{"compound": "fourth transition state in the aqueous cleavage of the In-P bond of In(OH)2(H2O)-PH2 (a cluster model of InP) by acetic acid", "system": "3 further explicit waters, etchant at 1 mol/L, a path on which the metal first binds the new group; at this point: In-O breaks", "method": "B3LYP-D4/C-PCM", "In–P_LG distance (LG: leaving group) [Å]": 2.696, "imaginary frequency magnitude [1/cm]": 30}